Relaxed structures from a DFT study of the etch step (*Ge)2(*GeH)Si(OH) + HF(g) + HF(g) → (*Ge)2SiF(OH) + *GeH2 + HF(g) (HF breaking the Si-Ge dimer bond, with a second HF as the proton's relay) on Si0.5Ge0.5(100), with OH on each dimer's Si and H on its Ge, on alternate sides of the row

They can include metastable forms, forms that only their symmetry keeps from distorting, and reference structures, such as a clean host or a free molecule. Many lattices were held, and may come from another functional. Learned potentials proposed many of the starting structures, and made any amorphous part.

A slab (1 F, 28 Ge, 25 H, 4 O and 28 Si atoms), relaxed in r2SCAN+rVV10 with the first 32 atoms held:
86
Lattice="11.0667 0 0 0 11.0667 0 0 0 27.5" pbc="T T F"
H 3.598 0.842 6.015
H 9.121 0.841 6.005
H 4.704 1.916 6.021
H 10.257 1.954 6.036
H 0.807 3.582 6.037
H 6.372 3.599 6.017
H 1.93 4.685 6.029
H 7.483 4.721 6.046
H 9.133 6.326 6.044
H 3.584 6.371 6
H 4.724 7.489 6.036
H 10.237 7.505 6.044
H 0.831 9.102 6.049
H 6.342 9.119 6.042
H 1.928 10.234 6.017
H 7.467 10.225 6.018
Ge 2.767 0 6.959
Ge 8.3 0 6.959
Si 0 2.767 6.959
Ge 5.533 2.767 6.959
Ge 2.767 5.533 6.959
Si 8.3 5.533 6.959
Si 0 8.3 6.959
Si 5.533 8.3 6.959
Si 1.383 1.383 8.343
Ge 6.917 1.383 8.343
Si 4.15 4.15 8.343
Ge 9.683 4.15 8.343
Si 1.383 6.917 8.343
Si 6.917 6.917 8.343
Ge 4.15 9.683 8.343
Ge 9.683 9.683 8.343
Si 2.723 2.809 9.672
Si 0.055 5.513 9.706
Ge 5.552 5.522 9.725
Ge 2.736 8.283 9.747
Si 8.253 8.305 9.691
Si 5.549 11.048 9.718
Ge 0.009 0.024 9.761
Ge 8.326 2.76 9.791
Ge 4.115 1.387 10.991
Ge 9.665 6.901 10.994
Si 1.369 4.126 11.132
Si 6.955 4.185 11.115
Si 1.372 9.674 11.108
Si 9.722 1.398 11.185
Ge 4.162 6.912 11.181
Ge 6.906 9.67 11.176
Ge 5.54 2.772 12.389
Si 8.317 5.58 12.43
Ge 11.012 8.286 12.449
Si 2.77 11.043 12.366
Si 0.035 2.735 12.541
Ge 8.36 0.026 12.605
Ge 2.753 5.494 12.59
Si 5.511 8.285 12.609
Si 1.452 1.282 13.81
Si 4.095 9.759 13.832
Ge 6.839 1.418 13.949
Ge 9.653 4.176 13.855
Si 6.953 6.872 13.863
Ge 1.344 6.971 13.95
Si 9.75 9.663 13.942
Ge 4.223 4.087 13.964
Si 4.989 0.443 15.123
Ge 3.262 2.164 15.129
Si 6.057 5.102 15.146
Ge 2.28 8.89 15.139
Si 0.504 10.608 15.101
Ge 7.768 3.317 15.175
Si 0.045 5.46 15.231
Ge 8.138 8.454 15.226
H 7.056 9.523 15.515
O 1.129 4.502 16.01
F 10.234 6.201 16.356
H 0.805 3.715 16.462
H 2.868 2.432 16.604
H 8.185 2.982 16.628
H 8.59 7.95 16.59
H 2.677 8.563 16.599
O 0.054 11.059 16.637
O 5.238 0.097 16.727
O 5.701 5.675 16.66
H 5.889 10.477 16.912
H 0.763 0.097 17.278
H 5.22 5.087 17.251

A slab (1 F, 28 Ge, 25 H, 4 O and 28 Si atoms), relaxed in r2SCAN+rVV10 with the first 32 atoms held:
86
Lattice="11.0667 0 0 0 11.0667 0 0 0 27.5" pbc="T T F"
H 3.598 0.842 6.015
H 9.121 0.841 6.005
H 4.704 1.916 6.021
H 10.257 1.954 6.036
H 0.807 3.582 6.037
H 6.372 3.599 6.017
H 1.93 4.685 6.029
H 7.483 4.721 6.046
H 9.133 6.326 6.044
H 3.584 6.371 6
H 4.724 7.489 6.036
H 10.237 7.505 6.044
H 0.831 9.102 6.049
H 6.342 9.119 6.042
H 1.928 10.234 6.017
H 7.467 10.225 6.018
Ge 2.767 0 6.959
Ge 8.3 0 6.959
Si 0 2.767 6.959
Ge 5.533 2.767 6.959
Ge 2.767 5.533 6.959
Si 8.3 5.533 6.959
Si 0 8.3 6.959
Si 5.533 8.3 6.959
Si 1.383 1.383 8.343
Ge 6.917 1.383 8.343
Si 4.15 4.15 8.343
Ge 9.683 4.15 8.343
Si 1.383 6.917 8.343
Si 6.917 6.917 8.343
Ge 4.15 9.683 8.343
Ge 9.683 9.683 8.343
Si 2.723 2.809 9.673
Si 0.054 5.513 9.705
Ge 5.553 5.522 9.726
Ge 2.737 8.283 9.745
Si 8.252 8.305 9.692
Si 5.549 11.048 9.718
Ge 0.009 0.024 9.762
Ge 8.326 2.758 9.791
Ge 4.113 1.384 10.991
Ge 9.665 6.901 10.994
Si 1.369 4.128 11.132
Si 6.958 4.184 11.115
Si 1.374 9.674 11.108
Si 9.722 1.397 11.185
Ge 4.162 6.915 11.181
Ge 6.904 9.671 11.177
Ge 5.54 2.771 12.386
Si 8.318 5.578 12.431
Ge 11.012 8.286 12.447
Si 2.77 11.041 12.37
Si 0.035 2.735 12.538
Ge 8.363 0.022 12.607
Ge 2.749 5.502 12.591
Si 5.509 8.287 12.612
Si 1.448 1.284 13.806
Si 4.084 9.75 13.843
Ge 6.84 1.417 13.945
Ge 9.652 4.171 13.855
Si 6.948 6.868 13.858
Si 9.748 9.653 13.941
Ge 4.214 4.082 13.956
Ge 1.336 6.973 13.957
Si 4.996 0.428 15.114
Ge 3.263 2.153 15.122
Si 6.039 5.089 15.135
Si 0.484 10.627 15.1
Ge 7.765 3.321 15.17
Si 0.044 5.439 15.234
Ge 8.128 8.451 15.221
Ge 2.259 8.9 15.155
H 7.059 9.502 15.56
O 0.994 4.325 15.981
F 10.29 6.204 16.386
H 1.771 4.628 16.464
O 0.023 0.043 16.619
H 2.881 2.427 16.6
H 8.171 2.987 16.628
H 8.612 7.899 16.558
H 2.667 8.557 16.606
O 5.544 5.506 16.665
O 5.289 10.989 16.668
H 0.538 0.755 17.012
H 5.795 0.519 17.227
H 6.145 6.057 17.178

A slab (1 F, 28 Ge, 25 H, 4 O and 28 Si atoms), relaxed in r2SCAN+rVV10 with the first 32 atoms held:
86
Lattice="11.0667 0 0 0 11.0667 0 0 0 27.5" pbc="T T F"
H 3.598 0.842 6.015
H 9.121 0.841 6.006
H 4.704 1.916 6.021
H 10.257 1.954 6.036
H 0.807 3.582 6.037
H 6.372 3.599 6.017
H 1.93 4.685 6.029
H 7.483 4.721 6.046
H 9.133 6.326 6.044
H 3.584 6.371 6
H 4.724 7.488 6.036
H 10.237 7.505 6.044
H 0.831 9.102 6.049
H 6.342 9.119 6.042
H 1.928 10.234 6.017
H 7.467 10.225 6.018
Ge 2.767 0 6.959
Ge 8.3 0 6.959
Si 0 2.767 6.959
Ge 5.533 2.767 6.959
Ge 2.767 5.533 6.959
Si 8.3 5.533 6.959
Si 0 8.3 6.959
Si 5.533 8.3 6.959
Si 1.383 1.383 8.343
Ge 6.917 1.383 8.343
Si 4.15 4.15 8.343
Ge 9.683 4.15 8.343
Si 1.383 6.917 8.343
Si 6.917 6.917 8.343
Ge 4.15 9.683 8.343
Ge 9.683 9.683 8.343
Si 2.723 2.809 9.674
Si 0.054 5.513 9.707
Ge 5.553 5.522 9.726
Ge 2.736 8.282 9.747
Si 8.253 8.305 9.693
Si 5.548 11.049 9.719
Ge 0.009 0.023 9.762
Ge 8.327 2.759 9.792
Ge 4.112 1.386 10.994
Ge 9.664 6.901 10.995
Si 1.369 4.127 11.134
Si 6.956 4.186 11.116
Si 1.373 9.676 11.109
Si 9.723 1.398 11.187
Ge 4.161 6.912 11.183
Ge 6.904 9.67 11.177
Ge 5.541 2.771 12.388
Si 8.318 5.579 12.433
Ge 11.012 8.285 12.448
Si 2.769 11.043 12.372
Si 0.037 2.735 12.543
Ge 8.358 0.025 12.607
Ge 2.749 5.5 12.595
Si 5.508 8.287 12.612
Si 1.452 1.286 13.814
Si 4.093 9.759 13.84
Ge 6.839 1.419 13.95
Ge 9.651 4.17 13.857
Si 6.941 6.862 13.863
Si 9.751 9.66 13.94
Ge 4.216 4.079 13.962
Ge 1.339 6.975 13.959
Si 4.993 0.444 15.128
Ge 3.259 2.156 15.141
Si 6.045 5.076 15.147
Ge 2.269 8.903 15.149
Si 0.488 10.625 15.104
Ge 7.773 3.312 15.181
Si 0.038 5.446 15.233
Ge 8.134 8.448 15.215
H 7.052 9.514 15.518
O 0.982 4.34 16
F 10.265 6.221 16.366
H 1.762 4.644 16.476
O 0.011 0.024 16.622
H 2.872 2.436 16.612
H 8.188 2.976 16.633
H 8.58 7.941 16.585
H 2.676 8.559 16.601
O 5.259 0.099 16.728
O 5.544 5.495 16.674
H 5.949 10.517 16.907
H 0.562 0.676 17.066
H 6.221 5.805 17.285

A slab (1 F, 28 Ge, 25 H, 4 O and 28 Si atoms), relaxed in r2SCAN+rVV10 with the first 32 atoms held:
86
Lattice="11.0667 0 0 0 11.0667 0 0 0 27.5" pbc="T T F"
H 3.598 0.842 6.015
H 9.121 0.841 6.005
H 4.704 1.916 6.021
H 10.257 1.954 6.036
H 0.807 3.582 6.037
H 6.372 3.599 6.017
H 1.93 4.685 6.029
H 7.483 4.721 6.046
H 9.133 6.326 6.044
H 3.584 6.371 6
H 4.724 7.489 6.036
H 10.237 7.505 6.044
H 0.831 9.102 6.049
H 6.342 9.119 6.042
H 1.928 10.234 6.017
H 7.467 10.225 6.018
Ge 2.767 0 6.959
Ge 8.3 0 6.959
Si 0 2.767 6.959
Ge 5.533 2.767 6.959
Ge 2.767 5.533 6.959
Si 8.3 5.533 6.959
Si 0 8.3 6.959
Si 5.533 8.3 6.959
Si 1.383 1.383 8.343
Ge 6.917 1.383 8.343
Si 4.15 4.15 8.343
Ge 9.683 4.15 8.343
Si 1.383 6.917 8.343
Si 6.917 6.917 8.343
Ge 4.15 9.683 8.343
Ge 9.683 9.683 8.343
Si 2.723 2.809 9.673
Si 0.055 5.513 9.706
Ge 5.551 5.523 9.726
Ge 2.736 8.282 9.747
Si 8.252 8.306 9.691
Si 5.547 11.05 9.718
Ge 0.009 0.023 9.761
Ge 8.325 2.76 9.79
Ge 4.113 1.388 10.993
Ge 9.664 6.902 10.991
Si 1.37 4.128 11.133
Si 6.954 4.185 11.113
Si 1.373 9.674 11.108
Si 9.72 1.397 11.182
Ge 4.158 6.913 11.184
Ge 6.903 9.67 11.175
Ge 5.531 2.781 12.389
Si 8.316 5.579 12.426
Ge 11.007 8.289 12.447
Si 2.77 11.042 12.369
Si 0.036 2.731 12.535
Ge 8.358 0.025 12.603
Ge 2.748 5.5 12.597
Si 5.511 8.285 12.611
Si 1.449 1.282 13.808
Ge 9.654 4.172 13.845
Si 4.088 9.752 13.839
Ge 6.833 1.418 13.939
Si 6.953 6.87 13.859
Si 9.745 9.661 13.941
Ge 4.212 4.09 13.972
Ge 1.329 6.974 13.953
Si 4.99 0.431 15.114
Ge 3.26 2.16 15.127
Si 6.048 5.093 15.142
Ge 2.269 8.888 15.146
Si 0.497 10.61 15.098
Ge 7.767 3.319 15.16
Si 0.044 5.446 15.231
Ge 8.128 8.458 15.22
H 7.058 9.508 15.559
O 1.15 4.488 15.975
F 10.233 6.147 16.384
H 0.844 3.714 16.459
H 2.865 2.42 16.604
H 8.181 2.98 16.617
H 8.618 7.91 16.557
H 2.666 8.557 16.603
O 0.046 11.065 16.634
O 5.59 5.51 16.679
O 5.284 10.995 16.671
H 5.79 0.529 17.226
H 6.207 6.05 17.184
H 0.759 0.131 17.265
